Within GGA-PBEsol, In2Ga4ScAlS12 (space group P1, No. 1) (remark: doubtful) is found to have a hole effective mass (harmonic mean over directions) of 0.915 m₀.
Within r²SCAN+D3(BJ), Ga2NbSbO8 (space group Cm, No. 8) (on the lattice of Al2NbSbO8) (remark: doubtful) is found to have a hole effective mass (harmonic mean over directions) of 5.989 m₀.
Within GGA-PBE, Y3Sc3InN7 (space group R3m) (+3% uniaxial strain along [0001]) is found to have a hole effective mass (harmonic mean over directions) of 0.428 m₀, a strain energy per atom of 11.37 meV atom⁻¹ and an axial stress under uniaxial loading (tensile positive) of 9.495 GPa.
Within WC, ordered AlP0.5As0.5 (space group R3m, No. 160) is found to have a hole effective mass (harmonic mean over directions) of 0.273 m₀.
ordered Hf1.5Zr1.5N2O3 (space group Cm, No. 8) (+1% uniaxial strain along [010]) was studied in r²SCAN (remark: doubtful), where its hole effective mass (harmonic mean over directions) equals 1.593 m₀.
Ba2InTaO6 (space group P4/mmm, No. 123) was studied in GGA-PBE (remark: doubtful), where its hole effective mass (harmonic mean over directions) equals 0.658 m₀.
Within GGA-PBE, LiCrS2 (space group C2/m, No. 12) is found to have a hole effective mass (harmonic mean over directions) of 1.645 m₀ and a highest spin moment of any atom of 2.625 Bohr magnetons. Measurements on LiCrS2 (P-3m1) find an ordered moment of 2.26 μB (for Cr, powder neutron diffraction).
ordered SrHf0.5Ti0.5O3 (space group Pmm2, No. 25) (-1.2% biaxial strain in the (001) plane) was studied in GGA-PBEsol (remark: doubtful), where its hole effective mass (harmonic mean over directions) equals 1.305 m₀.
Within RPBE, ZrSn3C4 (space group P-43m, No. 215) (+1% uniaxial strain along [001]) (remark: doubtful) is found to have a hole effective mass (harmonic mean over directions) of 0.720 m₀.
Within r²SCAN+rVV10, SnSi3O8 (space group P3m1) is found to have a hole effective mass (harmonic mean over directions) of 2.155 m₀.
Within PW91, ordered Na0.5Li0.5NbO3 (space group R3, No. 146) (+1% biaxial strain in the (0001) plane) (remark: doubtful) is found to have a hole effective mass (harmonic mean over directions) of 3.123 m₀.
Within GGA-PBEsol, ZrTi2O6 (space group C2, No. 5) (+0.75% biaxial strain in the (100) plane) (remark: doubtful) is found to have a hole effective mass (harmonic mean over directions) of 1.753 m₀.
CuPt-ordered Ga0.5Al0.5As (+0.75% uniaxial strain along [0001]) was studied in GGA-PBEsol, where its hole effective mass (harmonic mean over directions) equals 0.137 m₀, its strain energy per atom equals 0.486 meV atom⁻¹ and its axial stress under uniaxial loading (tensile positive) equals 0.937 GPa.
Within RPBE, a 2D sheet of ordered Cd0.75Zn0.25F2 (remark: doubtful) is found to have a hole effective mass (harmonic mean over directions) of 6.551 m₀.
NbAsO5 (space group P4/nmm, No. 129) (on the lattice of NbPO5) was studied in r²SCAN (remark: doubtful), where its hole effective mass (harmonic mean over directions) equals 1.840 m₀.
Within GGA-PBEsol, Sc5Al2N7 (space group C2/m, No. 12) (remark: doubtful: the gap is so narrow that the bands may be inverted) is found to have a hole effective mass (harmonic mean over directions) of 0.394 m₀.